Computed values

At the RPBE ΔSCF on r2SCAN+rVV10 geometries level, a Cl atom (bonded to Nb; Cl-Nb 2.34 Å) of intact adsorbed NbCl5 on Ir(111)-(2×2) with 0.25 ML of O in fcc sites (coverage 0.98 per nm²) (remark: not checked against measurements; partly dissociated, with a bond stretched by over 18%; at best metastable, as a reacted form is lower; a bond of the surface opens) shows a ΔEB(Cl 2p3/2) + Φ(adsorbate-free surface), relative to the average over 5 Cl bonded to Nb in gaseous NbCl5 of -2.86 eV.
At the optB86b-vdW on r2SCAN geometries level, bismuth on the tantalum site in TaC (space group Fm-3m) (remark: not checked against measurements) shows a Bi impurity formation energy, referenced to bulk Bi and bulk Ta of 7.74 eV.
At the RPBE ΔSCF on r2SCAN+rVV10 geometries level, a C atom (in C5H7CuO2; bonded to H and 2 C, and to 2 W of the surface) of the adsorbed product of the step Cu(acac)2 → Cu(acac)* + acac* on clean W(110) surface (coverage 0.88 per nm²) (remark: not checked against measurements; the product may have lower forms) shows an EB(C 1s) + Φ(adsorbate-free surface) − EB(C 1s of C bonded to 4 H in gas-phase CH4) of -1.69 eV.
At the DD-PBE0 on HSE06 geometries level, Se on O's site in monoclinic ZrO2 (space group P21/c) (charge +3, spin 1/2, on the O site with 3 Zr at a mean 2.09 Å, about C1 symmetry, nucleus: Zr with 7 O at 2.03 to 2.30 Å and 1 Se at 3.54 Å, 3.54 Å from the atom with the most spin) (remark: this charge is never the stable one; the isotropic part lacks core polarization) shows a b(⁹¹Zr) (axial hf coupling, A∥ = a + 2b) of -1.41 MHz.